DFT results

When B2 MnRh (+0.8% isotropic strain within the (110) plane) is calculated with PBEsol, the net magnetic moment is 2.03 μB/atom. When TiVRhGa (F-43m, cubic) is calculated with r2SCAN+D3(BJ), the net magnetic moment is 0.75 μB/atom. We ran LDA on MgCd2CoO4 (R3m, rhombohedral) (remark: not the ground state) and found that its net magnetic moment is 0.39 μB/atom. When Ca2MgCo2 (Immm) (on the lattice of Ca2MgRh2) is calculated with PBEsol, the net magnetic moment is 0.27 μB/atom.